We ran mBEEF on InRhCo₂C (space group P4/mmm, #123) (lattice parameters set to MgRhCo₂C values) and found that its calculated bandgap energy is 0.0 eV.
When IrIn₄ (space group Im3̄m, #229) (lattice parameters set to CoIn₄ values) is calculated with MS0, the density of states within about 0.2 eV of the Fermi energy is 0.733 states/eV per atom.